At the Boltzmann equation in r2SCAN+rVV10 level, Rb2Mn3S4 in Ibam, #72 (temperature: 300) shows an average frequency-normalised phonon broadening at 300 K from r2SCAN including dispersion interactions of 1.6 % and a coherence fraction κC/(κP + κC) at 300 K in vdW-corrected r2SCAN of 8.00 %. At the Boltzmann equation in r2SCAN+rVV10 level, ordered RbSn0.5Si0.5Te2 in P21/c, #14 (temperature: 300) shows an average frequency-normalised phonon broadening at 300 K from r2SCAN including dispersion interactions of 8.1 %. At the Boltzmann equation in r2SCAN+rVV10 level, ordered Mg0.75Zn2.25As2 in I212121, #24 (temperature: 300) shows an average frequency-normalised phonon broadening at 300 K from r2SCAN including dispersion interactions of 8.1 %. At the Boltzmann equation in r2SCAN+rVV10 level, Cs2Hg3Se4 in Ibam, #72 (temperature: 300) shows an average frequency-normalised phonon broadening at 300 K from r2SCAN including dispersion interactions of 8.2 %. At the Boltzmann equation in r2SCAN+rVV10 level, Cd4Zn3Be13Te20 in P-4m2, #115 (temperature: 300) shows an average frequency-normalised phonon broadening at 300 K from r2SCAN including dispersion interactions of 1.1 % and a proportion of κL due to wave-like phonon tunnelling at 300 K (Boltzmann equation, r2SCAN) of 3.61 %. According to Boltzmann equation in r2SCAN+rVV10, PtHf11S24 in P-31m (temperature: 300) has an average frequency-normalised phonon broadening at 300 K from r2SCAN including dispersion interactions of 3.0 %. According to Boltzmann equation in r2SCAN+rVV10, Mg8CuAg7Sb8 in F-43m, #216 has an average frequency-normalised phonon broadening at 300 K from r2SCAN including dispersion interactions of 2.8 %. According to Boltzmann equation in r2SCAN+rVV10, CuCdPtTiO6 in P2221 (temperature: 300) has an average frequency-normalised phonon broadening at 300 K from r2SCAN including dispersion interactions of 3.3 % and a proportion of κL due to wave-like phonon tunnelling at 300 K (Boltzmann equation, r2SCAN) of 11.31 %. At the Boltzmann equation in r2SCAN+rVV10 level, Ca2Pr3As4Br in R-3m, #166 (temperature: 300) shows an average frequency-normalised phonon broadening at 300 K from r2SCAN including dispersion interactions of 1.3 % and a proportion of κL due to wave-like phonon tunnelling at 300 K (Boltzmann equation, r2SCAN) of 3.96 %. According to Boltzmann equation in r2SCAN+rVV10, TlHg3Cd3SnAs3Se12 in R3, #146 has an average frequency-normalised phonon broadening at 300 K from r2SCAN including dispersion interactions of 8.4 %. According to Boltzmann equation in r2SCAN+rVV10, Hg4Sn23 in I-43m (temperature: 300) has an average frequency-normalised phonon broadening at 300 K from r2SCAN including dispersion interactions of 8.2 %. According to Boltzmann equation in r2SCAN+D4, PtGa2V2Te7 in R3m, #160 (temperature: 300) has an average frequency-normalised phonon broadening at 300 K from r2SCAN including dispersion interactions of 0.6 % and a proportion of κL due to wave-like phonon tunnelling at 300 K (Boltzmann equation, r2SCAN) of 1.20 %. At the Boltzmann equation in r2SCAN+rVV10 level, P2S3 in P21/c, #14 (temperature: 300) shows an average frequency-normalised phonon broadening at 300 K from r2SCAN including dispersion interactions of 1.2 % and a proportion of κL due to wave-like phonon tunnelling at 300 K (Boltzmann equation, r2SCAN) of 8.00 %. According to Boltzmann equation in r2SCAN+rVV10, K5InSe4 in P21/m, #11 has an average frequency-normalised phonon broadening at 300 K from r2SCAN including dispersion interactions of 10.0 %. According to Boltzmann equation in r2SCAN+rVV10, K5InS4 in Pbca, #61 (temperature: 300) has an average frequency-normalised phonon broadening at 300 K from r2SCAN including dispersion interactions of 5.2 % and a coherence fraction κC/(κP + κC) at 300 K in vdW-corrected r2SCAN of 54 %. According to Boltzmann equation in r2SCAN+rVV10, Tl3AsSe3 in R3m (temperature: 300) has an average frequency-normalised phonon broadening at 300 K from r2SCAN including dispersion interactions of 13.8 %. According to Boltzmann equation in r2SCAN+rVV10, Ba11AlAs9 in Iba2, #45 (temperature: 300) has an average frequency-normalised phonon broadening at 300 K from r2SCAN including dispersion interactions of 3.5 % and a coherence fraction κC/(κP + κC) at 300 K in vdW-corrected r2SCAN of 42 %. According to Boltzmann equation in r2SCAN+rVV10, WSi4As2P4 in P-6m2, #187 (temperature: 300) has an average frequency-normalised phonon broadening at 300 K from r2SCAN including dispersion interactions of 0.3 % and a proportion of κL due to wave-like phonon tunnelling at 300 K (Boltzmann equation, r2SCAN) of 0.04 %.